* tetragonal intermetallic HfBi(001) surface (No. 129): DFT-r2SCAN surface energy per unit area 0.05 J m-2
* BeInSiN3 (Cc), (100) surface: DFT-r2SCAN (remark: may be polar) surface energy per unit area 1.82 J m-2
* rhombohedral potassium lead molybdenum sulfide (KPb₁₂MoS₁₄) (No. 148), (101̄1) slab: DFT-r2SCAN surface energy per unit area 0.30 J m-2
* orthorhombic Cr₂B₉P₁₃(010) surface (No. 38): DFT-r2SCAN surface energy per unit area 0.63 J m-2
* rhombohedral Gd₂NH(0001) surface (No. 166): DFT-r2SCAN surface energy per unit area 0.66 J m-2
* tetragonal Nb₂Ga₂Sr₃BaO₁₂(110) surface (No. 132): DFT-r2SCAN surface energy per unit area 1.43 J m-2
* La3Mg3Ni2Zn (P-62m), (21-31) surface, no spin: DFT-r2SCAN surface energy per unit area 0.96 J m-2
* monoclinic scandium hafnium titanium nitride (ScHf₈TiN₁₂) (No. 12), (132) slab: DFT (LDA) surface energy per unit area 1.54 J m-2